[r2SCAN on r2SCAN+rVV10 geometries] (110) surface of molybdenum with a 2×1 superstructure of oxygen in threefold hollows at half-monolayer coverage, surface Mo atom (bonded to O and 10 Mo, and to N of the adsorbate; 1.0 Å below the adsorbate-free surface's top heavy atom) beside intact adsorbed aniline, at a coverage of 0.89/nm²: net Bader charge of the molybdenum atom in the ground state = 0.51 e, net Bader charge of the core-ionized molybdenum atom, core-hole charge included = 0.08 e